Simulation summary

Q: What does HSE06 hybrid DFT give for the S_O-Cu_Zn associate in zinc oxide (ZnO) (most stable configuration of each charge state) (remark: its two charges lie on unlike sites or axes; a charge isn't stable at this strain; not checked against measurements)?
A: The ε(+2/+1) − E_VBM at ΔV/V = +1.5% (hydrostatic) is 0.611 eV, the defect level E(+2/+1) − E_v, (001) biaxial strain of -2% is 0.461 eV, the defect level E(+2/+1) − E_v, (001) biaxial strain of +2% is 0.566 eV and the CTL (+2/+1) from the valence band edge at -1% strain, [100] uniaxial loading, most favourable orientation is 0.491 eV.